compound	space group	method	remark	result
CdS$_{4}$Yb$_{2}$	Fd-3m, No. 227	r2SCAN0	-	spin moment of Yb 0.99 μB
LaNiO$_{2}$	P4/mmm, No. 123	vdW-DF2	in its own antiferromagnetic order	magnetic moment 0.00 μB/atom